First-principles data

Calculations on H4CoNBr3 in P63 with PBEsol+DMFT yield a largest screened d-shell local moment in the paramagnetic phase of 2.917 μ_B and a maximum short-time (τ = 0) d-shell moment of 2.933 μ_B.
Calculations on Ni2TiHfGe4 in P4mm with DFT-PBEsol yield a lowest optical phonon frequency at Γ (imaginary shown as negative) of 94.48 1/cm.
With DFT-r2SCAN, we obtain for PbZnCu2S4 in P-42m a mean atomic volume of 21 A^3/atom.
Calculations on C6H12S2 in P-1 (external pressure of 0.5 GPa) with PET-MAD-S 1.6+D3(BJ) (machine-learned potential) yield a mean atomic volume of 10 A^3/atom.